First-principles data

- Si3GeC4 (space group No. 8), ordered Cm structure with 38% unlike-atom pairs: GFN1-xTB (tight binding) configurational energy relative to the ordered Cm structure containing 42% unlike pairs -0.049 meV per atom
- W2MoSe3STe2 (space group No. 1), ordered P1 structure with 38% unlike-atom pairs: r2SCAN+D3(BJ) configurational energy relative to the ordered Cm structure containing 42% unlike pairs -4.123 meV per atom